Calculated properties

amorphous indium-gallium oxide (1:2 In:Ga), O atom (bonded to 2 In and 1 Ga; 2.36 Å from the defect) at interstitial H (charge -1; as a hydroxyl; nearest metals Ga at 2.3 Å, In at 2.5 Å, In at 2.5 Å, In at 2.8 Å and Ga at 3.1 Å) by r²SCAN (remark: not checked against measurements; a learned potential made the glass; metals trap two of the electrons, and in HSE06 such forms are almost never as stable as charge +1; includes a lasting rearrangement of the glass; without the cell's charged background, about 0.2 eV higher per unit of positive charge; with the core hole its sign may differ) → initial-state contribution to the O 1s binding energy shift from the average over O atoms in the defect-free film -0.42 eV, O 1s BE shift (initial state only, same atom, defective minus pristine) 0.47 eV
am-Ga2O3, O atom (bonded to 3 Ga; 3.21 Å from the defect) at an O vacancy (charge +2; the missing O was bonded to 3 Ga; nearest metals Ga at 2.1 Å, Ga at 2.2 Å, Ga at 3.0 Å, Ga at 3.1 Å and Ga at 3.3 Å) by r²SCAN (remark: not checked against measurements; a learned potential made the glass; without the cell's charged background, about 0.2 eV higher per unit of positive charge; with the core hole its sign may differ) → initial-state contribution to the O 1s binding energy shift from the average over O atoms in the defect-free film 0.76 eV, O 1s BE shift (initial state only, same atom, defective minus pristine) 0.36 eV